Relaxed structures from a DFT study of these cases:
- interstitial H in VSi2 (P6222)
- interstitial H next to a vacancy of V in VSi2 (P6222)
- off-center H on Si's site in VSi2 (P6222)

They can include metastable forms and reference structures, such as a clean host or a free molecule. Learned potentials proposed many of the starting structures, and made any amorphous part.

A periodic cell (HSi162V81), relaxed in r2SCAN:
244
Lattice="13.5865 0 0 -6.7932 11.7662 0 0 0 18.989" pbc="T T T"
Si 1.136 0.632 1.02
V 3.402 1.959 1.049
Si 10.21 3.285 1.048
V -5.657 9.801 1.048
Si 5.639 0.637 1.052
Si 10.166 0.638 1.055
V -1.129 1.957 1.058
V 7.925 1.96 1.053
Si 1.156 3.281 1.058
Si 5.687 3.282 1.053
Si -1.159 4.558 1.055
Si 3.371 4.559 1.053
Si 7.897 4.56 1.053
V -3.397 5.882 1.053
V 1.133 5.882 1.056
V 5.66 5.882 1.053
Si -1.106 7.204 1.055
Si 3.422 7.204 1.055
Si 7.952 7.204 1.053
Si -3.421 8.48 1.053
Si 1.108 8.482 1.055
Si 5.635 8.479 1.053
V -1.13 9.804 1.054
V 3.399 9.805 1.055
Si -3.362 11.123 1.053
Si 1.161 11.127 1.054
Si 5.692 11.122 1.052
Si 0.012 1.144 3.1
Si 11.296 2.648 3.149
V 6.795 -0.001 3.164
V 11.328 0 3.166
Si 4.533 1.274 3.162
Si 9.055 1.276 3.164
Si 2.29 2.648 3.154
Si 6.792 2.644 3.163
V -0.006 3.933 3.177
V 4.529 3.922 3.164
V 9.053 3.922 3.16
Si -2.271 5.204 3.164
Si 2.268 5.203 3.164
Si 6.792 5.199 3.164
Si -0.001 6.571 3.168
Si 4.529 6.565 3.165
Si 9.056 6.567 3.163
V -2.264 7.844 3.165
V 2.264 7.843 3.165
V 6.793 7.837 3.164
Si -4.524 9.116 3.163
Si 0.001 9.122 3.165
Si 4.525 9.117 3.166
Si 6.795 10.435 3.167
Si -2.262 10.485 3.165
Si 2.265 10.487 3.164
V -4.532 11.763 3.16
H -0.151 2.527 4.22
Si 3.426 0.636 5.272
Si 7.95 0.64 5.275
Si 12.47 0.614 5.29
V 1.138 1.95 5.262
V 5.66 1.961 5.274
V 10.193 1.967 5.274
Si 3.375 3.284 5.276
Si 7.893 3.283 5.273
Si -1.268 3.361 5.34
Si 1.173 4.581 5.286
Si 5.685 4.562 5.275
Si 10.17 4.589 5.272
V -1.137 5.882 5.279
V 3.396 5.884 5.275
V 7.919 5.887 5.276
Si -3.425 7.212 5.277
Si 1.106 7.211 5.278
Si 5.634 7.205 5.276
Si -1.108 8.487 5.275
Si 3.422 8.482 5.277
Si 7.951 8.481 5.277
V -3.397 9.806 5.274
V 1.132 9.807 5.275
V 5.659 9.801 5.279
Si -5.686 11.119 5.276
Si -1.157 11.128 5.275
Si 3.368 11.126 5.275
Si 1.104 0.639 7.384
Si 5.635 0.64 7.385
Si 10.164 0.641 7.384
V -1.134 1.966 7.382
V 3.396 1.963 7.383
V 7.927 1.963 7.384
Si 1.155 3.283 7.382
Si 5.686 3.284 7.385
Si 10.214 3.291 7.388
Si -1.149 4.59 7.42
Si 3.369 4.562 7.386
Si 7.896 4.562 7.386
V -3.399 5.889 7.391
V 1.133 5.888 7.391
V 5.66 5.883 7.386
Si -1.106 7.215 7.387
Si 3.422 7.206 7.387
Si 7.95 7.206 7.387
Si -3.424 8.486 7.387
Si 1.107 8.487 7.387
Si 5.633 8.481 7.387
V -5.662 9.806 7.387
V -1.132 9.808 7.385
V 3.396 9.806 7.387
Si -3.372 11.129 7.384
Si 1.159 11.13 7.385
Si 5.686 11.122 7.392
V 2.263 0.002 9.494
V 6.793 0.002 9.494
V 11.321 0.001 9.495
Si -0.001 1.279 9.494
Si 4.528 1.279 9.494
Si 9.057 1.279 9.495
Si 2.264 2.645 9.493
Si 6.793 2.646 9.494
Si 11.322 2.646 9.494
V 0.001 3.923 9.5
V 4.528 3.922 9.494
V 9.056 3.924 9.497
Si -2.272 5.204 9.506
Si 2.264 5.199 9.497
Si 6.792 5.201 9.496
Si -0.001 6.57 9.499
Si 4.528 6.567 9.496
Si 9.055 6.57 9.497
V -2.266 7.847 9.497
V 2.264 7.845 9.496
V 6.792 7.846 9.496
Si -4.53 9.124 9.496
Si -0.001 9.125 9.496
Si 4.528 9.122 9.496
Si -2.265 10.491 9.495
Si 2.264 10.491 9.496
Si 6.794 10.49 9.497
Si 3.422 0.639 11.604
Si 7.951 0.639 11.604
Si 12.48 0.64 11.604
V 1.132 1.962 11.604
V 5.661 1.961 11.604
V 10.189 1.962 11.605
Si -1.159 3.284 11.606
Si 3.37 3.284 11.604
Si 7.898 3.283 11.605
Si 1.158 4.562 11.607
Si 5.686 4.561 11.605
Si 10.213 4.56 11.609
V -1.132 5.884 11.607
V 3.397 5.884 11.605
V 7.925 5.884 11.605
Si -3.423 7.206 11.606
Si 1.107 7.206 11.607
Si 5.635 7.206 11.605
Si -1.106 8.484 11.606
Si 3.422 8.484 11.605
Si 7.951 8.484 11.605
V -3.397 9.806 11.605
V 1.132 9.806 11.605
V 5.661 9.806 11.605
Si -5.687 11.129 11.605
Si -1.158 11.128 11.604
Si 3.371 11.128 11.605
Si 1.106 0.639 13.713
Si 5.636 0.639 13.713
Si 10.164 0.639 13.714
V -1.132 1.961 13.714
V 3.397 1.961 13.713
V 7.926 1.961 13.714
Si 1.158 3.283 13.714
Si 5.687 3.283 13.714
Si 10.216 3.282 13.716
Si -1.158 4.561 13.715
Si 3.371 4.561 13.714
Si 7.9 4.561 13.714
V -3.396 5.883 13.715
V 1.132 5.883 13.715
V 5.661 5.883 13.714
Si -1.106 7.206 13.715
Si 3.423 7.206 13.715
Si 7.952 7.206 13.714
Si -3.422 8.483 13.714
Si 1.107 8.484 13.715
Si 5.635 8.483 13.714
V -5.661 9.805 13.713
V -1.132 9.806 13.714
V 3.397 9.806 13.714
Si -3.37 11.128 13.713
Si 1.159 11.128 13.714
Si 5.686 11.128 13.713
V 2.265 -0.001 15.822
V 6.794 0 15.823
V 11.323 -0.001 15.824
Si 0 1.276 15.823
Si 4.53 1.278 15.822
Si 9.058 1.277 15.824
Si 2.265 2.644 15.822
Si 6.794 2.644 15.823
Si 11.323 2.644 15.825
V 0 3.921 15.825
V 4.529 3.922 15.823
V 9.058 3.922 15.824
Si -2.263 5.199 15.824
Si 2.264 5.199 15.825
Si 6.793 5.199 15.823
Si 0 6.566 15.825
Si 4.529 6.566 15.824
Si 9.058 6.566 15.824
V -2.264 7.844 15.824
V 2.265 7.844 15.825
V 6.793 7.843 15.823
Si -4.529 9.121 15.823
Si 0 9.121 15.824
Si 4.528 9.12 15.824
Si -2.264 10.488 15.823
Si 2.265 10.488 15.824
Si 6.791 10.487 15.819
Si 3.425 0.636 17.929
Si 7.953 0.637 17.933
Si 12.481 0.638 17.934
V 1.134 1.962 17.929
V 5.662 1.96 17.932
V 10.191 1.96 17.934
Si -1.157 3.281 17.935
Si 3.37 3.283 17.932
Si 7.9 3.282 17.933
Si 1.158 4.56 17.935
Si 5.687 4.56 17.933
Si 10.217 4.561 17.931
V -1.131 5.881 17.934
V 3.396 5.883 17.934
V 7.926 5.881 17.932
Si -3.421 7.203 17.933
Si 1.107 7.204 17.935
Si 5.636 7.204 17.933
Si -1.105 8.481 17.934
Si 3.423 8.482 17.934
Si 7.953 8.479 17.932
V -3.395 9.803 17.932
V 1.133 9.804 17.934
V 5.662 9.803 17.932
Si -5.687 11.119 17.922
Si -1.156 11.125 17.932
Si 3.372 11.126 17.934

A periodic cell (HSi162V80), relaxed in r2SCAN:
243
Lattice="13.5865 0 0 -6.7932 11.7662 0 0 0 18.989" pbc="T T T"
H 11.394 1.384 0.079
Si 1.098 0.648 1.03
Si 10.199 3.299 1.05
Si 5.625 0.639 1.057
Si 10.072 0.593 1.098
V 3.401 1.962 1.058
V 7.914 1.952 1.064
Si 1.137 3.269 1.057
Si 5.684 3.282 1.055
Si -1.157 4.543 1.076
Si 3.354 4.552 1.056
Si 7.904 4.554 1.055
V 1.136 5.885 1.052
V 5.661 5.884 1.055
V 10.195 5.869 1.054
Si -1.109 7.188 1.061
Si 3.422 7.205 1.057
Si 7.948 7.203 1.057
Si -3.422 8.482 1.055
Si 1.101 8.474 1.055
Si 5.635 8.492 1.061
V -5.667 9.815 1.059
V -1.141 9.8 1.056
V 3.387 9.804 1.053
Si -3.385 11.132 1.05
Si 1.127 11.11 1.056
Si 5.692 11.11 1.09
Si -0.055 1.359 3.112
Si 11.371 2.569 3.105
V 2.249 0.017 3.154
Si 4.525 1.283 3.167
Si 9.054 1.293 3.185
Si 2.251 2.647 3.16
Si 6.785 2.644 3.167
V 0.007 3.929 3.183
V 4.531 3.925 3.164
V 9.061 3.914 3.167
Si -2.262 5.192 3.174
Si 2.263 5.2 3.164
Si 6.794 5.196 3.165
Si -0.002 6.563 3.166
Si 4.528 6.566 3.165
Si 9.057 6.566 3.166
V -2.268 7.849 3.166
V 2.263 7.845 3.164
V 6.794 7.837 3.167
Si -4.531 9.12 3.165
Si -0.006 9.12 3.166
Si 4.527 9.125 3.166
Si -2.273 10.494 3.163
Si 2.257 10.491 3.166
Si 6.791 10.492 3.176
V -0.011 11.764 3.168
V 4.516 11.763 3.175
Si 3.413 0.642 5.273
Si 7.944 0.637 5.279
Si 12.488 0.647 5.267
V 1.129 1.96 5.276
V 5.657 1.961 5.277
V 10.188 1.966 5.278
Si -1.171 3.277 5.268
Si 3.369 3.283 5.272
Si 7.9 3.282 5.278
Si 1.156 4.559 5.28
Si 5.685 4.561 5.276
Si 10.218 4.553 5.277
V -1.134 5.882 5.278
V 3.396 5.885 5.275
V 7.926 5.88 5.274
Si -3.424 7.204 5.275
Si 1.105 7.207 5.276
Si 5.633 7.207 5.274
Si -1.11 8.482 5.274
Si 3.419 8.483 5.276
Si 7.949 8.484 5.274
V -3.403 9.808 5.273
V 1.128 9.805 5.276
V 5.659 9.807 5.277
Si -5.692 11.139 5.275
Si -1.165 11.127 5.276
Si 3.37 11.132 5.279
Si 1.105 0.64 7.386
Si 5.633 0.639 7.386
Si 10.162 0.642 7.385
V -1.133 1.961 7.393
V 3.396 1.962 7.386
V 7.924 1.961 7.388
Si 1.158 3.281 7.384
Si 5.687 3.284 7.386
Si 10.214 3.283 7.388
Si -1.158 4.556 7.382
Si 3.37 4.56 7.384
Si 7.9 4.561 7.385
V -3.397 5.884 7.384
V 1.131 5.883 7.385
V 5.66 5.884 7.385
Si -1.108 7.206 7.386
Si 3.422 7.206 7.385
Si 7.95 7.205 7.384
Si -3.423 8.484 7.384
Si 1.106 8.483 7.386
Si 5.635 8.484 7.385
V -5.663 9.805 7.382
V -1.134 9.805 7.385
V 3.396 9.806 7.385
Si -3.373 11.129 7.383
Si 1.157 11.128 7.387
Si 5.684 11.133 7.381
V 2.264 0 9.494
V 6.793 0 9.495
V 11.322 0 9.494
Si 0.001 1.277 9.495
Si 4.529 1.278 9.495
Si 9.057 1.277 9.495
Si 2.265 2.646 9.494
Si 6.793 2.646 9.496
Si 11.32 2.645 9.496
V 0 3.923 9.493
V 4.529 3.923 9.495
V 9.057 3.923 9.496
Si -2.264 5.2 9.493
Si 2.266 5.2 9.493
Si 6.793 5.2 9.495
Si 0 6.568 9.494
Si 4.529 6.568 9.495
Si 9.057 6.567 9.494
V -2.265 7.845 9.495
V 2.264 7.845 9.495
V 6.793 7.844 9.495
Si -4.53 9.122 9.493
Si -0.001 9.122 9.495
Si 4.528 9.122 9.494
Si -2.265 10.489 9.494
Si 2.264 10.489 9.495
Si 6.791 10.488 9.491
Si 3.423 0.638 11.603
Si 7.952 0.639 11.605
Si 12.481 0.637 11.602
V 1.133 1.961 11.602
V 5.661 1.961 11.604
V 10.191 1.961 11.605
Si -1.157 3.285 11.601
Si 3.372 3.285 11.604
Si 7.9 3.283 11.606
Si 1.159 4.563 11.602
Si 5.688 4.561 11.605
Si 10.215 4.561 11.606
V -1.132 5.884 11.603
V 3.397 5.884 11.604
V 7.926 5.883 11.605
Si -3.422 7.204 11.605
Si 1.107 7.206 11.604
Si 5.636 7.206 11.605
Si -1.106 8.482 11.605
Si 3.423 8.483 11.604
Si 7.952 8.482 11.605
V -3.396 9.804 11.604
V 1.132 9.805 11.605
V 5.662 9.805 11.603
Si -5.686 11.124 11.6
Si -1.158 11.127 11.604
Si 3.371 11.127 11.605
Si 1.111 0.637 13.704
Si 5.638 0.638 13.713
Si 10.167 0.637 13.715
V -1.132 1.962 13.702
V 3.4 1.96 13.711
V 7.929 1.96 13.715
Si 1.161 3.286 13.708
Si 5.689 3.283 13.714
Si 10.219 3.28 13.717
Si -1.158 4.56 13.71
Si 3.373 4.562 13.714
Si 7.901 4.561 13.715
V -3.396 5.882 13.717
V 1.134 5.883 13.711
V 5.663 5.883 13.716
Si -1.105 7.203 13.715
Si 3.425 7.207 13.714
Si 7.952 7.206 13.716
Si -3.42 8.481 13.714
Si 1.107 8.482 13.714
Si 5.636 8.484 13.716
V -5.658 9.805 13.714
V -1.131 9.804 13.714
V 3.398 9.805 13.714
Si -3.366 11.126 13.711
Si 1.16 11.128 13.713
Si 5.688 11.128 13.712
V 2.268 0 15.815
V 6.795 0.002 15.824
V 11.327 -0.001 15.825
Si 0.012 1.29 15.792
Si 4.533 1.278 15.822
Si 9.066 1.275 15.826
Si 6.798 2.644 15.825
Si 11.333 2.65 15.833
Si 2.27 2.65 15.816
V 0.006 3.928 15.811
V 4.533 3.923 15.824
V 9.062 3.925 15.823
Si -2.256 5.193 15.825
Si 2.268 5.203 15.825
Si 6.796 5.201 15.826
Si 0.001 6.561 15.825
Si 4.532 6.57 15.825
Si 9.06 6.563 15.826
V -2.263 7.84 15.825
V 2.266 7.843 15.823
V 6.794 7.85 15.827
Si -4.528 9.12 15.824
Si -0.001 9.117 15.824
Si 4.531 9.129 15.828
Si -2.263 10.488 15.824
Si 2.259 10.484 15.821
Si 6.794 10.497 15.822
Si 3.424 0.64 17.931
Si 7.945 0.633 17.936
Si 12.53 0.665 17.904
V 1.135 1.96 17.912
V 5.663 1.96 17.935
Si 3.374 3.282 17.935
Si 7.901 3.281 17.938
Si 10.224 4.55 17.928
Si 1.162 4.551 17.937
Si 5.689 4.562 17.935
V -1.124 5.864 17.944
V 3.403 5.885 17.936
V 7.925 5.884 17.936
Si -3.421 7.201 17.934
Si 1.111 7.202 17.933
Si 5.635 7.211 17.936
Si -1.104 8.473 17.937
Si 3.418 8.479 17.935
Si 7.953 8.479 17.936
V -3.389 9.797 17.932
V 1.126 9.799 17.933
V 5.655 9.832 17.946
Si -5.655 11.114 17.928
Si -1.159 11.123 17.933
Si 3.354 11.108 17.923
V 10.207 1.932 17.952
Si -1.088 3.233 17.952

A periodic cell (HSi161V81), relaxed in r2SCAN:
243
Lattice="13.5865 0 0 -6.7932 11.7662 0 0 0 18.989" pbc="T T T"
V 3.428 1.964 0.985
Si 5.694 3.287 1.049
Si -3.366 11.134 1.049
Si 5.621 0.646 1.081
Si 10.167 0.639 1.056
Si 1.148 0.682 1.079
V -1.131 1.959 1.059
V 7.93 1.961 1.053
Si 1.205 3.259 1.112
Si 10.221 3.283 1.058
Si 3.353 4.518 1.089
Si -1.144 4.554 1.054
Si 7.905 4.563 1.057
V -3.395 5.884 1.054
V 1.131 5.886 1.064
V 5.661 5.884 1.057
Si -1.103 7.203 1.057
Si 3.421 7.196 1.062
Si 7.954 7.206 1.057
Si -3.415 8.484 1.053
Si 1.108 8.485 1.057
Si 5.633 8.486 1.06
V -5.653 9.811 1.065
V -1.126 9.804 1.053
V 3.398 9.808 1.057
Si 1.155 11.132 1.058
Si 5.703 11.139 1.059
H 1.491 3.171 2.857
V 6.789 0.006 3.168
V 11.328 0.005 3.163
Si 0.073 1.314 3.178
Si 9.056 1.279 3.165
Si 4.39 1.38 3.166
Si 6.78 2.634 3.16
Si 11.328 2.637 3.166
V -0.014 3.929 3.172
V 9.061 3.919 3.165
V 4.58 3.952 3.161
Si -2.273 5.204 3.16
Si 2.273 5.151 3.177
Si 6.795 5.192 3.171
Si 0.004 6.567 3.167
Si 4.53 6.567 3.163
Si 9.056 6.56 3.165
V -2.264 7.845 3.165
V 2.264 7.837 3.166
V 6.792 7.842 3.164
Si -4.529 9.107 3.164
Si -0.002 9.124 3.166
Si 4.528 9.123 3.165
Si -2.263 10.514 3.158
Si 2.263 10.491 3.165
Si 6.788 10.495 3.171
V -4.533 11.696 3.168
Si 3.318 3.239 5.167
Si 7.948 0.639 5.274
Si 12.478 0.642 5.266
Si 3.379 0.674 5.254
V 1.103 1.969 5.322
V 5.658 1.96 5.272
V 10.184 1.964 5.275
Si -1.165 3.285 5.277
Si 7.895 3.283 5.271
Si 1.16 4.54 5.264
Si 5.674 4.557 5.283
Si 10.211 4.562 5.275
V -1.136 5.885 5.271
V 3.396 5.891 5.267
V 7.927 5.884 5.277
Si -3.426 7.207 5.272
Si 1.103 7.203 5.269
Si 5.635 7.205 5.275
Si -1.11 8.489 5.271
Si 3.422 8.482 5.276
Si 7.944 8.483 5.276
V -3.407 9.811 5.263
V 1.127 9.809 5.273
V 5.653 9.803 5.279
Si -5.697 11.13 5.281
Si -1.175 11.141 5.268
Si 3.37 11.129 5.273
Si 3.376 4.533 7.338
Si 1.109 0.636 7.392
Si 5.634 0.641 7.382
Si 10.163 0.639 7.384
V -1.126 1.962 7.382
V 3.396 1.961 7.387
V 7.926 1.961 7.384
Si 1.157 3.286 7.393
Si 5.684 3.28 7.38
Si 10.215 3.286 7.383
Si -1.158 4.565 7.384
Si 7.898 4.56 7.383
V -3.397 5.885 7.383
V 1.132 5.884 7.377
V 5.659 5.882 7.385
Si -1.107 7.209 7.382
Si 3.419 7.199 7.385
Si 7.951 7.206 7.385
Si -3.423 8.488 7.382
Si 1.106 8.483 7.381
Si 5.633 8.481 7.386
V -1.132 9.809 7.38
V 3.396 9.805 7.384
V 7.923 9.804 7.385
Si -3.37 11.138 7.372
Si 1.156 11.128 7.383
Si 5.682 11.129 7.384
V 2.265 0 9.494
V 6.792 0.001 9.493
V 11.32 -0.001 9.496
Si -0.002 1.278 9.497
Si 4.529 1.277 9.493
Si 9.057 1.278 9.493
Si 2.266 2.644 9.496
Si 6.792 2.646 9.492
Si 11.321 2.644 9.494
V -0.001 3.923 9.494
V 4.528 3.922 9.488
V 9.058 3.922 9.494
Si -2.265 5.2 9.494
Si 2.274 5.197 9.478
Si 6.794 5.199 9.494
Si 0.001 6.566 9.492
Si 4.528 6.565 9.493
Si 9.058 6.567 9.494
V -2.265 7.844 9.493
V 2.264 7.843 9.493
V 6.793 7.844 9.495
Si -4.529 9.122 9.494
Si -0.001 9.122 9.492
Si 4.527 9.121 9.495
Si -2.267 10.489 9.49
Si 2.263 10.489 9.494
Si 6.79 10.488 9.494
Si 3.422 0.639 11.604
Si 7.95 0.639 11.604
Si 12.479 0.638 11.606
V 1.132 1.961 11.604
V 5.661 1.961 11.603
V 10.19 1.961 11.604
Si -1.158 3.284 11.605
Si 3.372 3.285 11.604
Si 7.899 3.283 11.604
Si 1.161 4.564 11.598
Si 5.686 4.562 11.603
Si 10.216 4.561 11.604
V -1.132 5.883 11.603
V 3.396 5.883 11.603
V 7.925 5.883 11.604
Si -3.422 7.206 11.604
Si 1.106 7.205 11.603
Si 5.634 7.205 11.604
Si -1.106 8.482 11.603
Si 3.421 8.482 11.605
Si 7.951 8.483 11.604
V -3.397 9.805 11.604
V 1.131 9.805 11.604
V 5.66 9.805 11.606
Si -5.688 11.127 11.604
Si -1.159 11.126 11.602
Si 3.369 11.127 11.605
Si 1.107 0.639 13.713
Si 5.637 0.638 13.712
Si 10.165 0.639 13.715
V -1.132 1.962 13.715
V 3.397 1.961 13.712
V 7.926 1.961 13.714
Si 1.157 3.286 13.711
Si 5.688 3.283 13.713
Si 10.216 3.283 13.715
Si -1.158 4.562 13.714
Si 3.368 4.562 13.717
Si 7.9 4.561 13.714
V -3.396 5.883 13.715
V 1.133 5.883 13.714
V 5.661 5.883 13.715
Si -1.106 7.205 13.714
Si 3.423 7.205 13.716
Si 7.951 7.205 13.715
Si -3.422 8.483 13.714
Si 1.108 8.482 13.714
Si 5.635 8.482 13.716
V -5.66 9.805 13.715
V -1.131 9.805 13.713
V 3.397 9.805 13.715
Si -3.369 11.127 13.714
Si 1.16 11.127 13.714
Si 5.688 11.126 13.717
V 2.264 -0.001 15.822
V 6.795 -0.001 15.823
V 11.323 -0.001 15.826
Si -0.001 1.276 15.822
Si 4.531 1.278 15.82
Si 9.058 1.277 15.825
Si 2.264 2.645 15.819
Si 6.795 2.644 15.824
Si 11.323 2.644 15.826
V 0 3.921 15.826
V 4.531 3.923 15.823
V 9.058 3.921 15.824
Si -2.264 5.199 15.825
Si 2.26 5.2 15.834
Si 6.794 5.2 15.825
Si 0.001 6.566 15.825
Si 4.527 6.565 15.829
Si 9.058 6.567 15.825
V -2.264 7.844 15.824
V 2.266 7.843 15.827
V 6.793 7.844 15.826
Si -4.529 9.122 15.825
Si 0.001 9.121 15.825
Si 4.529 9.121 15.828
Si -2.261 10.488 15.826
Si 2.266 10.488 15.826
Si 6.796 10.488 15.829
Si 3.42 0.634 17.92
Si 7.952 0.638 17.935
Si 12.483 0.642 17.937
V 1.132 1.962 17.922
V 5.654 1.96 17.937
V 10.19 1.961 17.936
Si -1.155 3.28 17.937
Si 3.372 3.289 17.92
Si 7.9 3.286 17.936
Si 5.686 4.565 17.934
Si 10.218 4.559 17.935
V -1.13 5.881 17.936
V 3.394 5.881 17.948
V 7.926 5.884 17.935
Si -3.422 7.206 17.934
Si 1.109 7.201 17.936
Si 5.637 7.207 17.937
Si -1.105 8.482 17.934
Si 3.423 8.48 17.94
Si 7.952 8.488 17.937
V -3.395 9.803 17.934
V 1.132 9.805 17.936
V 5.663 9.807 17.939
Si -5.688 11.139 17.947
Si -1.153 11.132 17.941
Si 3.373 11.127 17.937
Si 1.152 4.546 17.957

A periodic cell (HSi161V81), relaxed in r2SCAN:
243
Lattice="13.5865 0 0 -6.7932 11.7662 0 0 0 18.989" pbc="T T T"
V 3.423 1.966 1.009
Si 5.7 3.286 1.048
Si -1.147 4.563 1.045
Si 5.626 0.645 1.074
Si 10.166 0.641 1.055
Si 1.139 0.673 1.076
V -1.129 1.968 1.056
V 7.934 1.964 1.052
Si 10.218 3.288 1.053
Si 3.372 4.531 1.08
Si 7.905 4.567 1.055
V 1.133 5.893 1.066
V 5.664 5.885 1.054
V 10.186 5.888 1.051
Si -1.107 7.207 1.057
Si 3.423 7.2 1.06
Si 7.952 7.21 1.056
Si -3.421 8.489 1.057
Si 1.107 8.485 1.055
Si 5.635 8.488 1.058
V -5.658 9.811 1.061
V -1.131 9.805 1.057
V 3.399 9.81 1.056
Si -3.369 11.139 1.057
Si 1.156 11.133 1.057
Si 5.699 11.142 1.06
Si 1.218 3.249 1.169
V 6.789 0.007 3.166
V 11.322 0.004 3.164
Si 9.057 1.278 3.164
Si 0.061 1.353 3.159
Si 4.438 1.362 3.159
Si 6.787 2.639 3.16
Si 11.321 2.645 3.167
V 9.057 3.922 3.164
V -0.064 3.957 3.165
V 4.588 3.953 3.155
Si 2.265 5.062 3.159
Si -2.268 5.199 3.157
Si 6.797 5.198 3.17
Si 0.006 6.563 3.168
Si 4.522 6.562 3.16
Si 9.058 6.567 3.164
V 2.264 7.828 3.164
V -2.265 7.85 3.167
V 6.794 7.851 3.165
Si -4.531 9.121 3.169
Si 0.001 9.123 3.165
Si 4.528 9.123 3.163
Si -2.263 10.51 3.163
Si 2.264 10.492 3.164
Si 6.794 10.513 3.168
V -4.53 11.75 3.182
H 1.957 1.723 3.705
Si 3.321 3.261 5.165
Si 1.159 4.525 5.242
Si 3.437 0.625 5.284
Si 7.951 0.638 5.273
Si 12.496 0.638 5.257
V 1.13 1.946 5.296
V 5.656 1.96 5.272
V 10.187 1.96 5.275
Si -1.164 3.281 5.28
Si 7.897 3.284 5.273
Si 5.677 4.56 5.281
Si 10.213 4.562 5.274
V -1.131 5.879 5.274
V 3.396 5.89 5.26
V 7.929 5.884 5.277
Si -3.422 7.204 5.274
Si 1.109 7.195 5.268
Si 5.635 7.204 5.271
Si -1.103 8.48 5.273
Si 3.422 8.482 5.274
Si 7.949 8.48 5.277
V -3.393 9.801 5.275
V 1.131 9.806 5.274
V 5.658 9.804 5.273
Si -5.688 11.12 5.285
Si -1.154 11.127 5.271
Si 3.373 11.128 5.274
Si 3.374 4.534 7.335
Si 1.106 0.636 7.388
Si 5.637 0.636 7.383
Si 10.165 0.637 7.384
V 3.398 1.96 7.376
V 7.926 1.959 7.383
V 12.455 1.956 7.383
Si 1.16 3.285 7.384
Si 5.683 3.28 7.378
Si 10.214 3.282 7.384
Si -1.158 4.559 7.384
Si 7.899 4.559 7.384
V 1.13 5.876 7.371
V 5.66 5.882 7.383
V 10.189 5.881 7.386
Si -1.107 7.203 7.384
Si 3.42 7.197 7.381
Si 7.951 7.204 7.386
Si -3.422 8.48 7.385
Si 1.107 8.477 7.379
Si 5.634 8.481 7.383
V -1.131 9.803 7.383
V 3.397 9.803 7.384
V 7.925 9.801 7.388
Si -3.371 11.123 7.388
Si 1.159 11.125 7.383
Si 5.684 11.128 7.381
Si -0.001 1.277 9.495
Si 4.528 1.276 9.491
Si 9.057 1.276 9.494
Si 2.266 2.643 9.491
Si 6.792 2.645 9.491
Si 11.322 2.643 9.494
V 0 3.92 9.493
V 4.527 3.921 9.486
V 9.057 3.921 9.495
Si -2.264 5.198 9.494
Si 2.273 5.195 9.476
Si 6.793 5.199 9.493
Si 0.004 6.562 9.491
Si 4.528 6.564 9.491
Si 9.058 6.565 9.495
V -2.263 7.842 9.495
V 2.265 7.841 9.491
V 6.793 7.843 9.495
Si -4.528 9.12 9.496
Si 0.002 9.118 9.493
Si 4.529 9.12 9.494
Si -2.263 10.486 9.495
Si 2.265 10.487 9.494
Si 6.791 10.488 9.494
V -4.529 11.764 9.495
V 0 11.765 9.494
V 4.528 11.765 9.495
Si 3.423 0.639 11.604
Si 7.951 0.638 11.604
Si 12.48 0.638 11.605
V 1.133 1.961 11.603
V 5.66 1.961 11.602
V 10.189 1.961 11.604
Si -1.157 3.284 11.604
Si 3.371 3.285 11.603
Si 7.898 3.283 11.603
Si 1.161 4.563 11.598
Si 5.685 4.561 11.602
Si 10.215 4.56 11.605
V -1.131 5.883 11.604
V 3.396 5.882 11.602
V 7.924 5.883 11.604
Si -3.422 7.205 11.605
Si 1.107 7.204 11.603
Si 5.634 7.205 11.604
Si -1.106 8.482 11.604
Si 3.421 8.482 11.604
Si 7.951 8.482 11.605
V -3.397 9.805 11.605
V 1.132 9.805 11.604
V 5.66 9.805 11.605
Si -5.687 11.127 11.604
Si -1.158 11.127 11.604
Si 3.37 11.127 11.605
Si 1.106 0.64 13.714
Si 5.635 0.639 13.713
Si 10.164 0.639 13.715
V -1.132 1.962 13.715
V 3.396 1.962 13.714
V 7.925 1.961 13.714
Si 1.156 3.286 13.713
Si 5.686 3.284 13.713
Si 10.216 3.283 13.714
Si -1.157 4.561 13.715
Si 3.367 4.563 13.719
Si 7.899 4.561 13.713
V -3.396 5.883 13.715
V 1.132 5.883 13.715
V 5.66 5.883 13.714
Si -1.106 7.205 13.715
Si 3.422 7.205 13.715
Si 7.951 7.206 13.715
Si -3.423 8.483 13.715
Si 1.107 8.482 13.715
Si 5.634 8.482 13.715
V -5.661 9.805 13.715
V -1.132 9.805 13.714
V 3.397 9.805 13.715
Si -3.37 11.128 13.715
Si 1.159 11.127 13.714
Si 5.687 11.127 13.716
V 2.264 0.001 15.823
V 6.794 0 15.823
V 11.323 0.001 15.826
Si 0 1.279 15.825
Si 4.529 1.279 15.823
Si 9.057 1.278 15.825
Si 2.263 2.646 15.823
Si 6.793 2.645 15.824
Si 11.323 2.647 15.826
V 0.001 3.924 15.83
V 4.53 3.923 15.824
V 9.057 3.923 15.823
Si -2.264 5.201 15.824
Si 2.255 5.198 15.841
Si 6.793 5.201 15.824
Si 0.001 6.566 15.826
Si 4.527 6.566 15.827
Si 9.058 6.569 15.824
V -2.264 7.845 15.824
V 2.265 7.844 15.827
V 6.793 7.846 15.825
Si -4.528 9.124 15.826
Si 0 9.122 15.825
Si 4.529 9.123 15.827
Si -2.262 10.49 15.826
Si 2.265 10.489 15.825
Si 6.795 10.49 15.828
Si 3.417 0.639 17.928
Si 7.951 0.64 17.934
Si 12.478 0.644 17.936
V 1.127 1.967 17.934
V 5.654 1.962 17.938
V 10.187 1.963 17.933
Si -1.157 3.284 17.937
Si 3.369 3.289 17.927
Si 7.9 3.288 17.934
Si 5.686 4.566 17.933
Si 10.216 4.564 17.934
V -1.131 5.885 17.934
V 3.398 5.883 17.944
V 7.926 5.887 17.933
Si -3.423 7.21 17.934
Si 1.109 7.2 17.935
Si 5.637 7.21 17.935
Si -1.106 8.485 17.935
Si 3.422 8.483 17.939
Si 7.951 8.49 17.936
V -3.397 9.808 17.936
V 1.131 9.807 17.935
V 5.661 9.81 17.939
Si -5.689 11.14 17.944
Si -1.156 11.132 17.939
Si 3.37 11.129 17.935
Si 1.153 4.536 17.983
